rhombohedral gallium aluminum antimonide GaAl5Sb6 (R3, no. 146), Sn_Ga, 1 in every 4 substituted
functional: PET-OMAD-S (machine-learned potential)
substitution energy: 0.35 eV

WMo3S6Te2 (P3m1), Cr substituting for Mo (site 1 of 3), 1 in 9
functional: r2SCAN+rVV10
substitution energy: 1.31 eV